crystal  symmetry  system  functional  average nearest-neighbor distance [Å]  minimum first-shell distance around V [Å]  maximum first-shell bond length around vanadium [Å]
V4Zn5  I4/mmm  +1.6% biaxial strain in the (001) plane, other dimensions held  PBEsol  2.550  2.521  3.162